When InCdTiCl₆ (P312, no. 149) is calculated with DFT (PBEsol) (remark: without LO-TO splitting), the top optical phonon is 294 cm-1.
We ran DFT (PBEsol) on TiNb₂Mo₄Al (R3̄m, no. 166) and found that its density of states within about 0.4 eV of the Fermi level is 0.957 states/eV per atom.
We ran vdW-DF2 on the (010) surface of Ba2Al (C2/m) (4.5 Å film) and found that its work function is 2.6 eV.
When the (110) surface of CuAu2Te4 (C2/m) (7.9 Å film) is calculated with DFT (r2SCAN) (remark: doubtful: it includes the strain energy of another functional's geometry), the surface energy is 0.2 J/m2.